Tl substituting for Si at the (0001) single Shockley-type stacking fault, (3,1) in Zhdanov notation, in SiC (silicon carbide) in P6₃mc (polytype 4H, Zhdanov indices listed towards the silicon face, defect charge -1, with respect to its bulk h site on whichever side of the polar fault is lower in energy) was studied in r2SCAN (VASP) (remark: not checked against measurements; uncertain by about 0.005 eV from the potential step across the fault), where its site energy (0.9 Å from the fault's middle towards the anion face, in cubic stacking) equals 0.021 eV, its site energy (1.6 Å from the fault's middle towards the cation face, in hexagonal stacking) equals -0.070 eV, its site energy (3.5 Å from the fault's middle towards the anion face, in cubic stacking) equals 0.095 eV, its site energy (4.1 Å from the fault's middle towards the cation face, in hexagonal stacking) equals 0.000 eV and its site energy (13.5 Å from the fault's middle towards the anion face, in cubic stacking) equals 0.096 eV.